{"formula": "trigonal Al3GaN2P2", "sg": "P3m1, trigonal", "case": "+1.5% biaxial strain in the (11-20) plane", "xc": "r2SCAN", "strain energy [meV atom⁻¹]": 5.176, "average of the two in-plane principal stresses (tension taken as positive) [GPa]": 3.690}